Computed values

formula & symmetry & case & method & remark & result \\
\hline
SrBiTe2F & - & neutral point defect Va_F in a sheet, 20-atom supercell & DFT-r2SCAN & doubtful: the moment doesn't fit the electron count, so bands are partly filled on this k-mesh & total spin moment m_s of the cell 0.778 μB; max. atomic spin moment m_s 0.080 μB \\
ScInAlN3 & P3m1, #156 & neutral point defect Va_N (next to 3 Al and 3 Sc), 24-atom supercell & HSE03 & doubtful & total spin moment m_s of the cell 0.498 μB; max. atomic spin moment m_s 0.069 μB \\
HfSnMoS6 & - & Sb substituting for Sn in a sheet, 1 in 4 & DFT-PBE & - & total spin moment m_s of the cell 1 μB \\
marcasite FeS2 & Pnnm & neutral H interstitial, 24-atom cell & r2SCAN+rVV10 & doubtful: the moment doesn't fit the electron count, so bands are partly filled on this k-mesh & total spin moment m_s of the cell 0.778 μB; max. atomic spin moment m_s 0.632 μB \\
2H-MoSe2 & P63/mmc & Nb substituting for Mo, under +3.6% of biaxial strain in the (0001) plane, 1 in 8 & DFT-HSE06 & doubtful & total spin moment m_s of the cell 0.498 μB; max. atomic spin moment m_s 0.131 μB \\
lead(II) telluride & I4/mmm, #139 & neutral point defect Va_Pb, biaxially strained by +1% in the (001) plane, cell of 32 atoms & DFT (LDA) & doubtful & total spin moment m_s of the cell 0.000 μB \\
ferroelectric LiNbO3 & R3c & Cl substituting for O, 1 in 24 & DFT-PBEsol & doubtful & total spin moment m_s of the cell 0.136 μB; max. atomic spin moment m_s 0.024 μB \\
normal spinel dizinc stannate & - & neutral point defect Zn_Sn, 28-atom supercell & DFT-PBE & doubtful & total spin moment m_s of the cell 0.243 μB; max. atomic spin moment m_s 0.025 μB \\
titania & I4/mmm, #139 & point defect In_Ti, 25% In substitution & DFT-r2SCAN & - & total spin moment m_s of the cell 1 μB; max. atomic spin moment m_s 0.190 μB \\
hafnium(IV) chloride & P-1, #2 & neutral point defect Va_Cl (1-fold site), 30-atom supercell & PBE+D3(BJ) & - & total spin moment m_s of the cell 0.999 μB; max. atomic spin moment m_s 0.370 μB \\
Li2TaNbO6 & R3, #146 & point defect Mg_Li (site 1 of 2), 1 in every 8 substituted & DFT-PBE & doubtful & total spin moment m_s of the cell 0.201 μB; max. atomic spin moment m_s 0.059 μB \\
sodium metathioborate & P2_1/c, #14 & neutral point defect Va_Na, 32-atom supercell & DFT-PBEsol & doubtful: the moment doesn't fit the electron count, so bands are partly filled on this k-mesh & total spin moment m_s of the cell 0.675 μB; max. atomic spin moment m_s 0.106 μB \\
Ga4Se3S & P3m1, #156 & point defect Zn_Ga (site 4 of 4), +2% (0001) epitaxial strain, dopant fraction 1/16 & PBE+D3(BJ) & doubtful: the moment doesn't fit the electron count, so bands are partly filled on this k-mesh & total spin moment m_s of the cell 0.555 μB; max. atomic spin moment m_s 0.024 μB \\
SnSi2O6 & C2, #5 & neutral point defect Va_Sn, 36-atom supercell & DFT-r2SCAN & - & total spin moment m_s of the cell 4 μB; max. atomic spin moment m_s 0.726 μB \\
Ge3Si3N8 & P-6, #174 & neutral point defect N_Ge, 28-atom supercell & WC & - & total spin moment m_s of the cell 1 μB; max. atomic spin moment m_s 0.377 μB \\
LiAg3O2 & Ibam, #72 & neutral point defect Va_Li, 24-atom supercell & PBEsol+D3 & doubtful & total spin moment m_s of the cell 0.000 μB; max. atomic spin moment m_s 0.000 μB \\
Rb2Sn2O3 & R-3m, #166 & point defect Ba_Rb (site 1 of 2), 1 in every 8 substituted & DFT-HSE06 & doubtful & total spin moment m_s of the cell 1 μB \\
Ge3N4 & I-43d & C substituting for N, 1 in 16 & rSCAN & - & total spin moment m_s of the cell 1 μB; max. atomic spin moment m_s 0.267 μB \\
In2Al3As5 & Cm, #8 & neutral point defect Va_As (site 4 of 5), 30-atom supercell & DFT-r2SCAN & doubtful & total spin moment m_s of the cell 0.111 μB; max. atomic spin moment m_s 0.017 μB \\
Sn2S3Se & P3m1, #156 & point defect P_S (site 1 of 3), 1 in every 12 substituted & PBE+D3(BJ) & doubtful: the moment doesn't fit the electron count, so bands are partly filled on this k-mesh & total spin moment m_s of the cell 0.560 μB; max. atomic spin moment m_s 0.125 μB \\
calcite-type gallium orthoborate & - & point defect N_O, 4.17% N substitution & DFT-PBE & - & total spin moment m_s of the cell 1 μB; max. atomic spin moment m_s 0.432 μB \\
Li2PdH4 & I4/mmm, #139 & neutral point defect Va_H, 28-atom supercell & rev-vdW-DF2 & - & total spin moment m_s of the cell 0.900 μB; max. atomic spin moment m_s 0.287 μB \\
Ga3Al2P2As3 & Cm, #8 & neutral point defect Va_As (next to 4 Ga), 30-atom supercell & DFT-PBEsol & doubtful & total spin moment m_s of the cell 0.109 μB; max. atomic spin moment m_s 0.012 μB \\
α-PbO2-type zinc difluoride & - & neutral point defect Va_F, 24-atom supercell & DFT-r2SCAN & - & total spin moment m_s of the cell 0.969 μB; max. atomic spin moment m_s 0.057 μB \\